Calculated properties

Formula; Symmetry; Case; Theory; Result
Fe5PtNi4; P4/mmm, tetragonal; (110) surface plane, slab thickness = 7.2 Å; DFT (PBEsol); "D(E) averaged from about 0.2 eV below to about 0.2 eV above EF 1.073 states/eV per atom; near-EF spin polarization -61.23 %; largest on-site spin moment 2.959 μB"
TiW7; Cmmm, orthorhombic; (010) surface plane, slab thickness = 11.2 Å; r2SCAN meta-GGA; D(E) averaged from about 0.2 eV below to about 0.2 eV above EF 0.767 states/eV per atom
RuCuAl4; P2_1/m, monoclinic; (100) surface plane, slab thickness = 4.1 Å; DFT (PBEsol); D(E) averaged from about 0.2 eV below to about 0.2 eV above EF 0.745 states/eV per atom
rutile-type rhodium dioxide; -; (110) surface plane, slab thickness = 9.5 Å; optB88-vdW; D(E) averaged from about 0.2 eV below to about 0.2 eV above EF 0.809 states/eV per atom